Ru2RhNiAl4 [Pmm2], -2% uniaxial strain along [100] | DFT-HSE06 | density of electronic states g(E) within roughly 0.2 eV on either side of the Fermi level: 0.153 states/eV per atom | strain energy per atom: 5.249 meV/atom | uniaxial stress (tension positive): -6.609 GPa
WMo5 [Cmmm] | DFT (LDA) | density of electronic states g(E) within roughly 0.2 eV on either side of the Fermi level: 0.612 states/eV per atom
Ir5Al4Ge [No. 123], -2% uniaxial strain along [110] | WC | density of electronic states g(E) within roughly 0.2 eV on either side of the Fermi level: 0.297 states/eV per atom
V4NiPd [No. 65], +3% biaxial strain in the (001) plane, other dimensions held | WC | density of electronic states g(E) within roughly 0.2 eV on either side of the Fermi level: 1.153 states/eV per atom
GaAl4N2As3 [No. 160], +1.5% biaxial strain in the (0001) plane | DFT (LDA) | density of electronic states g(E) within roughly 0.2 eV on either side of the Fermi level: 0.052 states/eV per atom | strain energy per atom: 4.382 meV/atom | average in-plane stress (σ_xx + σ_yy)/2 (tensile > 0): 2.699 GPa
Lu2AsBi [No. 166], +2.4% biaxial strain in the (0001) plane | r2SCAN+SOC | density of electronic states g(E) within roughly 0.2 eV on either side of the Fermi level: 0.140 states/eV per atom | strain energy per atom: 11.55 meV/atom | average in-plane stress (σ_xx + σ_yy)/2 (tensile > 0): 2.898 GPa
Ru2PtCu2Al3 [No. 35] | DFT-PBEsol | density of electronic states g(E) within roughly 0.2 eV on either side of the Fermi level: 0.613 states/eV per atom
HfZr2VN4 [No. 156] | DFT-HSE06 | density of electronic states g(E) within roughly 0.2 eV on either side of the Fermi level: 0.369 states/eV per atom
Sc2InS [No. 160] | DFT (LDA) | density of electronic states g(E) within roughly 0.2 eV on either side of the Fermi level: 0.548 states/eV per atom
TiCu2Al3 [No. 6] | WC | density of electronic states g(E) within roughly 0.2 eV on either side of the Fermi level: 0.390 states/eV per atom
Mg2RuPtCu4 [No. 139] | DFT-HSE06 | density of electronic states g(E) within roughly 0.2 eV on either side of the Fermi level: 0.199 states/eV per atom | spin polarisation in the vicinity of the Fermi level: -12.35 % | max. atomic spin moment m_s: 1.342 μB
ordered Hf0.5Ti0.5Cu2Al [No. 187] | r2SCAN+SOC | density of electronic states g(E) within roughly 0.2 eV on either side of the Fermi level: 0.351 states/eV per atom